Task: estimate the r2SCAN meta-GGA result for Zr2TiN3 [C2/m] (C2/m order with 50% unlike pairs) (remark: doubtful: it includes the strain energy of another functional's geometry).
Answer: relative energy vs. the C2/m ordering with 44% heteroatomic pairs 5.479 meV per atom

Task: estimate the LAK result for BaNi2GeAs [C2/m] (C2/m order with 56% unlike pairs) (remark: doubtful: it includes the strain energy of another functional's geometry).
Answer: relative energy vs. the C2/m ordering with 44% heteroatomic pairs -8.126 meV per atom

Q: What does PET-OMAD-S (machine-learned potential) give for TiWTa2 [C2/m] (C2/m order with 67% unlike pairs)?
A: The relative energy vs. the C2/m ordering with 44% heteroatomic pairs is -3.763 meV per atom.

Task: estimate the PET-OMat-S+D3(BJ) (machine-learned potential) result for Sc2InN3 [C2/m] (C2/m order with 50% unlike pairs).
Answer: relative energy vs. the C2/m ordering with 44% heteroatomic pairs 6.350 meV per atom

Task: estimate the PET-OMAD-S (machine-learned potential) result for Hf3CN2 [C2/m] (C2/m order with 39% unlike pairs).
Answer: relative energy vs. the C2/m ordering with 44% heteroatomic pairs 6.723 meV per atom

Q: What does PET-OMAD-S (machine-learned potential) give for Zr3CN2 [C2/m]?
A: The relative energy vs. the C2/m ordering with 44% heteroatomic pairs is 4.922 meV per atom.

Q: What does DFT (PBE) give for TaNb2C3 [C2/m] (C2/m order with 39% unlike pairs) (remark: doubtful: it includes the strain energy of another functional's geometry)?
A: The relative energy vs. the C2/m ordering with 44% heteroatomic pairs is 0.305 meV per atom.